According to DFT (PBEsol), Cu₄Rh₂Ti₅Al (I4mm, #107) has an electronic density of states near the Fermi level (within about 0.4 eV) of 0.990 states/eV per atom, a spin polarisation near the Fermi level of -0.04 % and a maximum local spin moment of 0.561 μ_B.

At the r2SCAN meta-GGA level, Al substituting for Pt in PtMn (P4/mmm) (1 in 16) (remark: doubtful: the run may have ended in a false, metastable or unconverged electronic or spin state) shows an electronic density of states near the Fermi level (within about 0.4 eV) of 0.335 states/eV per atom and a maximum local spin moment of 4.092 μ_B.

At the DFT (PBEsol) level, Pd_Ni (site 1 of 4) in NbNi₉Si₂ (P4/mmm, #123) (1 out of 36) shows an electronic density of states near the Fermi level (within about 0.4 eV) of 0.533 states/eV per atom.

At the BEEF-vdW level, Mg₂RhSn (P6₃/mmc, #194) (remark: doubtful) shows an electronic density of states near the Fermi level (within about 0.4 eV) of 0.375 states/eV per atom.